compound & symmetry & functional & computed VBM–CBM gap [eV] & observed \\
\hline
InGeP & Imm2 & DFT-r2SCAN & 0.00 & - \\
B1 MgO & - & an optimally tuned hybrid & 8.22 & band gap = 7.7 eV (direct, optical) \\
Ba2FeO6Ta & P4/mmm & DFT-HSE06 & 2.20 & - \\
BiBr2F & Immm & vdW-DF-cx & 2.68 & - \\